Nb₆MnIn (Pm-3); GGA-PBEsol; N(E) within ~0.2 eV of EF 0.675 states/eV per atom; polycrystalline shear modulus in the Voigt-Reuss-Hill approximation 78.25 GPa; isotropic Young's modulus in the Voigt–Reuss–Hill (VRH) scheme 206.3 GPa; elastic modulus C11 359.6 GPa; elastic modulus C12 103.3 GPa; elastic modulus C44 55.61 GPa
Ta₄AuC₂As (P-6m2), biaxially strained by -0.8% in the (0001) plane; r2SCAN meta-GGA (remark: doubtful: the average over energy may be far from the value at the Fermi level itself, and can even change the other way); N(E) within ~0.2 eV of EF 0.355 states/eV per atom
PbCuPt₂O₆ (Cmmm); r2SCAN meta-GGA; N(E) within ~0.2 eV of EF 0.412 states/eV per atom; spin polarization near the Fermi level -38.66 %; largest local magnetic moment (spin contribution) 0.408 Bohr magnetons
IrCo₅ (C2/m); DFT-LDA; N(E) within ~0.2 eV of EF 1.506 states/eV per atom; spin polarization near the Fermi level -21.57 %; largest local magnetic moment (spin contribution) 1.673 Bohr magnetons
Cd3SeTe2 (P-3m1); r2SCAN+rVV10; N(E) within ~0.2 eV of EF 0.308 states/eV per atom; polycrystalline shear modulus in the Voigt-Reuss-Hill approximation 27.55 GPa; isotropic Young's modulus in the Voigt–Reuss–Hill (VRH) scheme 71.88 GPa; Hill-averaged Poisson ratio 0.305; longitudinal wave velocity of the polycrystalline aggregate 3.711 km/s; shear sound speed (polycrystalline) 1.967 km/s
LaPdZn₂Si (Imm2); r2SCAN meta-GGA; N(E) within ~0.2 eV of EF 0.462 states/eV per atom
NiGeSe₂ (P4/nmm); HSE06 hybrid DFT; N(E) within ~0.2 eV of EF 0.115 states/eV per atom
V₃In (P4/mmm); vdW-DF2; N(E) within ~0.2 eV of EF 0.813 states/eV per atom; average Fermi velocity 2.273 10⁵ m/s; polycrystalline shear modulus in the Voigt-Reuss-Hill approximation 57.16 GPa; isotropic Young's modulus in the Voigt–Reuss–Hill (VRH) scheme 147.5 GPa; elastic modulus C11 204.4 GPa; elastic modulus C12 77.55 GPa
NiPtSe₂ (Pnnm); HSE06 hybrid DFT; N(E) within ~0.2 eV of EF 0.305 states/eV per atom
BaCu₂P₂ (P4/nmm), biaxially strained by -1.5% in the (001) plane; r2SCAN meta-GGA; N(E) within ~0.2 eV of EF 0.372 states/eV per atom; average in-plane stress (tensile positive) -2.184 GPa
Sc₂NiAl₄Ge₂ (I4/mmm); MS-B86bl; N(E) within ~0.2 eV of EF 0.344 states/eV per atom
TiPd₂Ag₄ (C2/m), uniaxial strain ε = -0.5% along [010]; OFR2; N(E) within ~0.2 eV of EF 0.464 states/eV per atom